Calculated properties

α-AlF3(01-12) with one added AlF3 unit, reaction Al* + pyridine(g) → Al(py)* (py = pyridine) at the added Al atom (originally bonded to 5 F), 1.92 nm² cell; r²SCAN+rVV10 (remark: not checked against measurements; a state may be metastable); reaction energy of the ligand's uptake -1.41 eV
HfF$_{4}$(100) with one added HfF$_{4}$ unit, reaction Hf* + F* + Sn(acac)2(g) → Hf(acac)* + SnF(acac)(g) at the added Hf atom (originally bonded to 6 F), 1.52 nm² surface cell; ωB97M-V//r²SCAN+rVV10 (remark: not checked against measurements); reaction energy of the ligand's uptake -1.27 eV
β-ZrF$_{4}$(100) slab, reaction Zr(OiPr)2* + F* + iPrOH(g) → Zr(OiPr)3* + HF(g) at a top Zr atom (originally bonded to 6 F), 1.54 nm² surface cell; r²SCAN+rVV10 (remark: not checked against measurements; a state may be metastable); reaction energy of the ligand's uptake 0.69 eV
YF3(010), reaction Y(NMe2)* + F* + HNMe2(g) → Y(NMe2)2* + HF(g) at a top Y atom (originally bonded to 8 F), 1.66 nm² cell; HSE06-D3(BJ)//r²SCAN+rVV10 (remark: not checked against measurements; a state may be metastable); reaction energy of the ligand's uptake 1.46 eV
amorphous form of AlOF, reaction Al(NMe2)2* + F* + Ga(NMe2)3(g) → Al(NMe2)3* + GaF(NMe2)2(g) at a top Al atom (originally bonded to 4 F and 2 O), 1.39 nm² supercell with the surface rebuilt; rev-vdW-DF2//r²SCAN+rVV10 (remark: not checked against measurements; a state may be metastable; one site of one small amorphous model); reaction energy of the ligand's uptake 2.39 eV
ScF$_{3}$(100) at its fivefold site, reaction Sc* + F* + CH3OH(g) → Sc(OCH3)* + HF(g) at a top Sc atom (originally bonded to 5 F), 1.62 nm² surface cell; ωB97M-V//r²SCAN+rVV10 (remark: not checked against measurements); reaction energy of the ligand's uptake 0.27 eV
β-ZrF$_{4}$(100) slab, reaction ZrH2* + F* + H2(g) → ZrH3* + HF(g) at a top Zr atom (originally bonded to 6 F), 1.54 nm² surface cell; RPBE//r²SCAN+rVV10 (remark: not checked against measurements); reaction energy of the ligand's uptake 2.19 eV
non-crystalline Al$_{2}$O$_{3}$ with 7.2 F atoms per square nanometre, reaction Al(HCOO)2* + F* + HCOOH(g) → Al(HCOO)3* + HF(g) at a top Al atom (originally bonded to 2 O and 2 F), 1.11 nm² surface cell; RPBE//r²SCAN+rVV10 (remark: not checked against measurements; a state may be metastable; one patch of a glass that a learned potential made; the surface is metastable, as it has a lower form); reaction energy of the ligand's uptake 0.05 eV
surface-fluorinated β-Ga$_{2}$O$_{3}$(010), 11.6 F nm⁻², reaction Ga(CH3)2* + F* + CH4(g) → Ga(CH3)3* + HF(g) at a top Ga atom (originally bonded to 3 F and 2 O), 1.37 nm² surface cell; rev-vdW-DF2//r²SCAN+rVV10 (remark: not checked against measurements; a state may be metastable; the surface is metastable, as it has a lower form); reaction energy of the ligand's uptake 1.85 eV
CoCl2(10-14), reaction Co(NH3)* + NH3(g) → Co(NH3)2* at a top Co atom (originally bonded to 5 Cl), 1.49 nm² cell; r²SCAN+rVV10 (remark: not checked against measurements); reaction energy of the ligand's uptake -0.79 eV
LiF (100) surface, reaction Li* + F* + C2H6(g) → Li(C2H5)* + HF(g) at a top Li atom (originally bonded to 5 F), 1.18 nm² surface cell; rev-vdW-DF2//r²SCAN+rVV10 (remark: not checked against measurements); reaction energy of the ligand's uptake 3.79 eV
NiCl2(10-14) with one added NiCl2 unit, reaction Ni* + TMEDA(g) → Ni(TMEDA)* (TMEDA = tetramethylethylenediamine) at the added Ni atom (originally bonded to 4 Cl), 1.44 nm² cell; rev-vdW-DF2//r²SCAN+rVV10 (remark: not checked against measurements); reaction energy of the ligand's uptake -2.24 eV